Simulation summary

rev-vdW-DF2 gives an ordered monolayer of the thiol C11H24S (R-SH → RS* + ½ H2, R = undecyl) on bare Ta(110) (5.21 molecules per nm², 2 per cell) (remark: this kind of calculation missed its lab check; such changes were mostly too negative) a work function shift ΔΦ on coating of -2.50 eV.